| crystal | space group | system | method | remark | result |
|---|---|---|---|---|---|
| MnPd3Zn4 | P4/mmm | +2% biaxial strain in the (001) plane | LDA | - | electronic density of states near the Fermi level (within about 0.2 eV) 0.405 states/eV per atom; spin polarization near the Fermi level -22.20 %; largest on-site spin moment 3.071 μB |
| Sc2Rh4ZnAl | P4/mmm | - | PBEsol | - | electronic density of states near the Fermi level (within about 0.2 eV) 0.326 states/eV per atom; G_VRH 81.28 GPa; Hill-averaged Young's modulus 211.4 GPa; single-crystal elastic constant C11 289.8 GPa; single-crystal elastic constant C12 115.1 GPa; single-crystal elastic constant C13 125.3 GPa |
| TiRu2MoN4 | P-3m1 | at 3 GPa | mBEEF | - | electronic density of states near the Fermi level (within about 0.2 eV) 0.859 states/eV per atom |
| RhZn2Ga | P21/m | +1% biaxial strain in the (001) plane | LDA | - | electronic density of states near the Fermi level (within about 0.2 eV) 0.379 states/eV per atom |
| TiCo2As2 | P-3m1 | +1.5% uniaxial strain along [1-100], other dimensions held | r2SCAN | - | electronic density of states near the Fermi level (within about 0.2 eV) 0.746 states/eV per atom; strain energy 2.292 meV/atom; uniaxial stress σ (positive in tension) 3.648 GPa |
| RuIrCu2Al2 | Fmm2 | - | r2SCAN | - | electronic density of states near the Fermi level (within about 0.2 eV) 0.464 states/eV per atom |
| WInCl6 | F-43m | - | r2SCAN | - | electronic density of states near the Fermi level (within about 0.2 eV) 1.081 states/eV per atom |
| AuZn | P2_1/m | - | r2SCAN | - | electronic density of states near the Fermi level (within about 0.2 eV) 0.243 states/eV per atom |
| SrAu2Sn2 | P4/nmm | on the lattice of SrAu2Zn2 | HSE06 | doubtful | electronic density of states near the Fermi level (within about 0.2 eV) 0.338 states/eV per atom |
| Ba2LiAg3Al4 | P-4m2 | on the lattice of Ba2LiAg3Sn4 | r2SCAN | - | electronic density of states near the Fermi level (within about 0.2 eV) 0.705 states/eV per atom |
| L12 TiCo3 | - | +3% biaxial strain in the (110) plane, other dimensions held | MVS | doubtful | electronic density of states near the Fermi level (within about 0.2 eV) 0.981 states/eV per atom; average Fermi velocity 2.401 10⁵ m/s; spin polarization near the Fermi level -92.47 %; largest on-site spin moment 1.355 μB |
| In2Te | Fmm2 | - | MS-PBEl | - | electronic density of states near the Fermi level (within about 0.2 eV) 0.313 states/eV per atom; average Fermi velocity 7.011 10⁵ m/s |
| Ta2Ir5Co | Amm2 | -1% biaxial strain in the (001) plane | r²SCAN-L | - | electronic density of states near the Fermi level (within about 0.2 eV) 0.482 states/eV per atom |
| TaW2Re4 | I4mm | - | PBEsol | - | electronic density of states near the Fermi level (within about 0.2 eV) 0.796 states/eV per atom |
| LaPd2Al2 | P4/nmm | +0.5% biaxial strain in the (001) plane | optPBE-vdW | - | electronic density of states near the Fermi level (within about 0.2 eV) 0.702 states/eV per atom; strain energy 0.076 meV/atom; mean in-plane stress (negative in compression) 0.324 GPa |
| NbRu5Al4 | P4/mmm | - | r2SCAN | - | electronic density of states near the Fermi level (within about 0.2 eV) 0.571 states/eV per atom; G_VRH 117.3 GPa; Hill-averaged Young's modulus 299.6 GPa; single-crystal elastic constant C11 372.9 GPa; single-crystal elastic constant C12 147.3 GPa; single-crystal elastic constant C13 147.9 GPa |